Computed values

| Formula | Symmetry | Functional | Remark | Heat of formation [eV atom⁻¹] | measured |
|---|---|---|---|---|---|
| Ba$_{2}$BiPbO$_{6}$ | C2/m, no. 12 | DFT-LDA | - | -2.09 | - |
| PdCoO$_{2}$ delafossite | - | DFT (PBEsol) | - | -0.93 | - |
| lead selenide | Cmcm, no. 63 | DFT (PBE) | doubtful: it includes the strain energy of another functional's geometry | -0.51 | PbSe (clausthalite, Fm-3m): formation enthalpy = -100 kJ/mol, or -0.5182 eV/atom (298.15 K) |
| Hf$_{6}$ZrN$_{7}$ | C2/m, no. 12 | r2SCAN meta-GGA | - | -1.90 | - |